{"compound": "otherwise H-passivated Si(001)-(2×1) surface", "system": "band of the antisymmetric deformation of GeH3 bonded to Ge (2 modes per cell) at the reacting site after the step Ge2H6(g) → Ge2H5* + H* (at the two atoms of one dimer (bare Si and bare Si)), simulation cell of 2.4 nm²", "method": "r²SCAN+rVV10", "remark": "the product may have lower forms", "ν̃_harm of the band's lowest-wavenumber component [cm-1]": 879, "ν̃_harm of the band's highest-wavenumber component [cm-1]": 883}
{"compound": "(0001)-oriented β-Si3N4 with 6.0 NH2 and 6.0 NH surface species per nm²", "system": "band of the symmetric N-H stretch of weakly hydrogen-bonded NH2 bonded to Si (2 modes per cell) at the reacting site after the step N-H* + HfBr4 → N-HfBr3* + HBr, simulation cell of 1.5 nm²", "method": "r²SCAN+rVV10", "remark": "such values missed their lab check in r2SCAN+rVV10; the product may have lower forms", "ν̃_harm of the band's lowest-wavenumber component [cm-1]": 3472, "ν̃_harm of the band's highest-wavenumber component [cm-1]": 3480}
{"compound": "α-Al2O3(0001) (hydroxylated, bridging OH: 15.3 nm⁻²)", "system": "band of the bend of OH bonded to two Al (the 5th highest in wavenumber of 7 such; 2 modes per cell) at the reacting site before the step O-H* + (O)2MoF4* → (O)3MoF3* + HF (earlier: MoF6 binds at O-H and loses F as HF, then the grafted group loses F as HF to another O-H), simulation cell of 1.4 nm²", "method": "r²SCAN+rVV10", "remark": "such values missed their lab check in r2SCAN+rVV10; less sure, as it couples to atoms that were held", "ν̃_harm of the band's lowest-wavenumber component [cm-1]": 787, "ν̃_harm of the band's highest-wavenumber component [cm-1]": 799, "harmonic wavenumber for polarization perpendicular to the surface [cm-1]": 791, "harmonic vibrational frequency (E ∥ surface) [cm-1]": 798}
{"compound": "bare a-InGaZnO4", "system": "band of the antisymmetric C-H stretch of CH3 bonded to Ga (2 modes per cell) at the reacting site before the step AlMe2* → AlMe* + Me* (earlier: AlMe3 monomer dissociates at its bond to Me), simulation cell of 1.2 nm²", "method": "r²SCAN+rVV10", "remark": "such values missed their lab check in r2SCAN+rVV10; one small patch, and a learned potential made the glass", "ν̃_harm of the band's lowest-wavenumber component [cm-1]": 3113, "ν̃_harm of the band's highest-wavenumber component [cm-1]": 3131}
{"compound": "Si0.5Ge0.5(100)-(2×1), with one H on each dimer atom", "system": "band of the antisymmetric deformation of CH3 bonded to N (the higher in wavenumber of 2 such; 3 modes per cell) at the reacting site after the step Si-H* + Hf(NEtMe)4 → Si-Hf(NEtMe)3* + HNEtMe, 1.2 nm² cell", "method": "r²SCAN+rVV10", "remark": "one random arrangement of the alloy; the product may have lower forms", "ν̃_harm of the band's lowest-wavenumber component [cm-1]": 1495, "ν̃_harm of the band's highest-wavenumber component [cm-1]": 1499}
{"compound": "hydroxylated (-111) face of monoclinic-phase HfO2 with singly coordinated OH at 2.3 nm⁻² and bridging OH at 2.3 nm⁻²", "system": "band of the antisymmetric Mo-O stretch of O bonded to Hf and Mo (2 modes per cell) at the reacting site before the step O-MoO2Cl* + H2O → O-MoO2(OH)* + HCl (earlier: MoO2Cl2 binds at O-H and loses Cl as HCl), simulation cell of 1.3 nm²", "method": "r²SCAN+rVV10", "remark": "such values missed their lab check in r2SCAN+rVV10", "ν̃_harm of the band's lowest-wavenumber component [cm-1]": 812, "ν̃_harm of the band's highest-wavenumber component [cm-1]": 832, "harmonic wavenumber for polarization perpendicular to the surface [cm-1]": 829}
{"compound": "low-cristobalite SiO2(101) (single-silanol coverage: 4.9 nm⁻²)", "system": "band of the bend of CH bonded to two C and Hf (mixed with the Si-O stretch of OH bonded to Si; the 5th highest in wavenumber of 6 such; 5 modes per cell) at the reacting site after the step O-H* + HfCp2Cl2 → O-Hf(C5H5)2Cl* + HCl, simulation cell of 1.6 nm²", "method": "r²SCAN+rVV10", "remark": "such values missed their lab check in r2SCAN+rVV10; the product may have lower forms", "ν̃_harm of the band's lowest-wavenumber component [cm-1]": 920, "ν̃_harm of the band's highest-wavenumber component [cm-1]": 966, "harmonic wavenumber for polarization perpendicular to the surface [cm-1]": 923, "harmonic vibrational frequency (E ∥ surface) [cm-1]": 951}